zinc-blende CdTe [F-43m], interstitial Au
functional: DD-RSH-CAM
shortest Au–Te bond length, q = +1: 2.77 angstrom

amorphous In-Ga oxide (In:Ga = 2:1), O atom (bonded to 4 In; 3.44 Å from the defect) at an O vacancy (charge 0; the missing O was bonded to 1 In and 2 Ga; nearest metals In at 1.5 Å, Ga at 1.9 Å, In at 3.2 Å, Ga at 3.2 Å and Ga at 3.4 Å)
functional: LAK on r2SCAN geometries
remark: such values missed their lab check; a learned potential made the glass; includes a lasting rearrangement of the glass
¹⁷O C_Q: 0.73 MHz

interstitial Ga near the a-HfO₂/a-In₃GaZn₂O₈ interface, 0.1 Å into the amorphous HfO2 from interface 2, bonded to 5 O at charge +3
functional: HSE06
remark: one site in one model; shallow levels aren't counted; includes a wider rearrangement of the stack
lowest-formation-energy charge state across the whole amorphous In₃GaZn₂O₈ band gap: 3 e

reaction Ni(EtCp)2* + H* → Ni(EtCp)* + EtCpH* on Ni/Si-terminated NiSi(010) (axes b < a < c), EtCpH: 1-ethylcyclopentadiene
functional: RPBE//rev-vdW-DF2
remark: the path may rise further; may include a sideways shift of the top layer, which this method favours; only an estimate, as no saddle converged
ETS − EIS, with the reactants adsorbed separately as the initial state: 1.55 eV

Ni3Al [Pm-3m], S trapped at a vacancy of Ni, S next to 8 Ni and 4 Al
functional: r2SCAN+rVV10 on rescaled r2SCAN geometries
remark: not checked against measurements; run without spin, though r2SCAN would give the crystal moments
binding energy Eb between the vacancy and the S interstitial (zero-point vibrations omitted, positive if binding is favourable): 2.78 eV
S–vacancy binding energy (relative to interstitial S, positive for attraction, with r2SCAN ZPE correction): 2.84 eV

In-Ga-Zn oxide (amorphous, 5:1:3 metal atomic ratio), Ga atom (with a share of the trapped electrons; neighbours O at 1.95, 1.98, 2.05 and 2.15 Å; nearest metal Zn at 2.75 Å; 1.56 Å from the defect) at an O vacancy with one H 3.0 Å away (charge -1; as H on metal; the missing O was bonded to 1 Ga and 2 Zn; the metals nearest to the vacant site are Ga at 1.6 Å, Zn at 1.7 Å, Zn at 2.0 Å, Zn at 3.0 Å and Zn at 3.2 Å)
functional: LAK ΔSCF on r2SCAN geometries
remark: not checked against measurements; a learned potential made the glass; it may ionize in a larger cell; metals trap two of the electrons, and in HSE06 such forms are almost never as stable as charge +1; without the cell's charged background, about 0.2 eV higher per unit of positive charge
Ga 2p core-level binding energy shift relative to the Ga average in the defect-free film: -0.15 eV

MoC [P-6m2, #187], vacancy-mediated Pd diffusion, on the C sublattice, in a pair with one C vacancy
functional: r²SCAN
remark: not checked against measurements; the host rearranges differently round the pair and the lone vacancy
solute–vacancy binding enthalpy at 0 K (positive when the pair is bound): 0.73 eV

ferroelectric orthorhombic HfO₂, complex formed by Al substituting for Hf and F substituting for O, charge +1, spin 1/2, on the O site with 3 Hf at a mean 2.10 Å, about C1 symmetry, nucleus: Hf with 7 O at 2.01 to 2.30 Å, 2.3 Å from the atom with the most spin
functional: HSE06
remark: a lower, rearranged state exists; the electron may be partly the host's own
spin density integrated over the atom's Voronoi cell: -0.007 electrons
d-orbital spin population in the atom's PAW sphere: -0.006 electrons

amorphous Ga-Zn oxide (Ga:Zn = 1:2), O atom (bonded to 2 Ga and 2 Zn at 1.87 to 2.10 Å), defect-free, quenched sample 7
functional: LAK on r2SCAN geometries
remark: such values missed their lab check; a learned potential made the glass
¹⁷O C_Q: -2.52 MHz

diffusion of the interstitial Cu along the Σ17 (410)[001] symmetric tilt grain boundary in rock-salt TiN
functional: PBEsol
remark: not checked against measurements; not relaxed in its magnetic state
defect formation energy at the boundary minus that of the same defect in bulk TiN: -7.24 eV

C [Fd-3m], Al on C's site next to Be on C's site, charge +1, spin 1, about C3v symmetry, nucleus: Be with 6 C at 1.66 to 1.85 Å and 1 Al at 1.94 Å, part of the defect, 3.46 Å from the atom with the most spin
functional: DD-PBE0 on HSE06 geometries
isotropic hyperfine coupling constant for ⁹Be: 0.67 MHz
⁹Be anisotropic hyperfine parameter b (A∥ = a + 2b): 0.07 MHz
beryllium-9 nuclear quadrupole coupling constant (NQCC): 1.15 MHz
spin density integrated over the atom's Voronoi cell: 0.017 electrons

α-quartz GeO₂ [P3₁21, #152], complex formed by Hf substituting for Ge and Si substituting for Ge, charge 0, atom: Si with 4 O at 1.61 to 1.64 Å, part of the defect
functional: PBEsol ΔSCF on r2SCAN geometries
remark: such values missed their lab check; the frozen core may make Si's shifts 10 to 20% too large
Si 2p core-level binding energy shift relative to substitutional Si on the Ge site in charge state 0: -0.24 eV

iPrOH adsorbed on fluorinated monoclinic ZrO2(-111), with 18.0 F per nm², associative (non-dissociative) adsorption at 0.75 nm⁻²
functional: HSE06-D3//r2SCAN+rVV10
remark: not checked against measurements; the surface is metastable, as it has a lower form; a bond of the surface opens
energy of adsorption, negative when adsorption is favorable: -1.51 eV

In-Ga-Zn oxide (amorphous, 2:3:1 metal atomic ratio), O atom (bonded to 2 In and 2 Zn; 2.59 Å from the defect) at an O vacancy with one H 2.9 Å away (charge -1; as H on metal; the missing O was bonded to 1 In and 2 Ga; the metals nearest to the vacant site are Ga at 1.4 Å, Ga at 1.6 Å, In at 2.2 Å, Ga at 2.8 Å and Ga at 3.5 Å)
functional: HSE06 on r2SCAN geometries
remark: such values missed their lab check; a learned potential made the glass; metals trap two of the electrons, and in HSE06 such forms are almost never as stable as charge +1
¹⁷O C_Q: 1.17 MHz

reaction Cu(dmap)2* → Cu(dmap)* + dmap* on Al/Cu-terminated θ-CuAl2(101), dmap: 1-dimethylamino-2-propoxide
functional: rev-vdW-DF2
remark: this method puts whole depositions too far uphill; a bond is so stretched that an adsorbate may be little more than its pieces
energy change of the surface reaction, each species adsorbed on its own: -1.47 eV

HCl-adsorbed Ge(100) (θ = 6.3 HCl/nm², clean starting surface: p(2×2), buckled dimers), reaction HCl(g) → HCl(surface, split or whole), 1.28 nm² supercell
functional: RPBE//r2SCAN+rVV10
remark: r2SCAN+rVV10 missed its lab check on metals; a rebuilt layer, which a real surface needn't reach
mean energy change of the reaction on going from zero to this coverage: -0.66 eV
avg. reaction energy, initial coverage 4.7 nm⁻², final coverage as stated: -0.23 eV

HfZrO4 [Pc], Ti on Hf's site, net spin 0 μB at charge 0 and 1 μB at charge -1
functional: DD-r2SCAN
remark: such values missed their lab check
free-to-bound emission linewidth at 0 K (electron capture in charge state 0): 0.59 eV

Cu [Fm-3m], cleavage through a sheet of Mg on Cu sites in the (100) plane, 3.92 Mg per nm² or 1 per 4 primitive cells of the plane, neutral cell, cut between atomic planes 1.79 Å apart
functional: PBEsol on rescaled r2SCAN geometries
remark: the same calculation in r2SCAN missed its lab check
change in relaxed cleavage energy per magnesium atom (energy of segregation from the crystal to the cleaved surface, negative means embrittlement): -0.76 eV
relative change in relaxed cleavage energy compared with the pristine crystal: -13.2 %

c-In₂O₃, O interstitial, charge -2, C3 symmetry, local vibrational mode: the 2nd highest of 3, mostly of atoms other than the defect's O
functional: PBEsol at r2SCAN's lattice
remark: its lab check passed, but had no case like this
harmonic vibrational frequency (80-site supercell, single k-point): 666 cm⁻¹

clean (10-10) facet of wurtzite-structure ZnO, ligand transfer O* + POCl3 → O-POCl2* + Cl*, which hands Cl to a top Zn atom (originally bonded to 3 O), 1.34 nm² supercell
functional: rev-vdW-DF2//r2SCAN+rVV10
remark: not checked against measurements
intrinsic activation energy (relative to the adsorbed reactant): 0.20 eV
apparent activation barrier relative to the separated reactants: -0.67 eV
reverse barrier: 2.35 eV

reaction WH2Cp2(g) + 4 CH3CH2OH(g) → W(s) + 4 CH3CHO(g) + 5 C2H4(g)
functional: rev-vdW-DF2
remark: this method missed its lab check, putting depositions too far uphill
electronic energy change of the reaction, ΔE: 3.13 eV
ΔG at 200 °C with each gas at 1 bar: -0.73 eV
ΔG at 300 °C with each gas at 1 bar: -1.44 eV
ΔG at 400 °C with each gas at 1 bar: -2.14 eV

(100)-oriented NiO with a clean surface, ligand transfer O* + SOCl2 → O-SOCl* + Cl*, which hands Cl to a top Ni atom (originally bonded to 5 O), 1.38 nm² supercell
functional: r2SCAN+rVV10
remark: a surface atom is also pulled from its site; the saddle covers only a later part of the step; the saddle may be that of another motion
zero-point correction to the activation barrier from the adsorbed state: 0.00 eV

(001)-oriented anatase TiO₂ after surface hydroxylation (4.7 × 10¹⁴ terminal OH groups/cm²), O atom (bonded to H and O, and to Ti of the surface) of intact adsorbed H2O2, 0.78 nm⁻² coverage
functional: r2SCAN+rVV10
remark: the real surface's full reconstruction is left out
O–H bond length: 0.97 angstrom
bond length d(O-O): 1.44 angstrom
O–Ti bond length to the surface: 2.26 angstrom
height along the surface normal, measured from the adsorbate-free slab's topmost heavy atom: 0.5 angstrom

wurtzite AlN [P63mc], Be on Al's site next to Zn on Al's site, charge -1, spin 1/2, about Cs symmetry, nucleus: N with 1 Be at 1.84 Å and 3 Al at 1.87 Å, 2.78 Å from the atom with the most spin
functional: HSE06
¹⁴N A-tensor eigenvalue of smallest magnitude: 5.65 MHz
¹⁴N principal hyperfine coupling constant (middle by magnitude): 5.72 MHz
largest-magnitude principal value of the ¹⁴N hyperfine tensor: 19.7 MHz
core-polarization contribution to the ¹⁴N isotropic hyperfine coupling constant: -4.49 MHz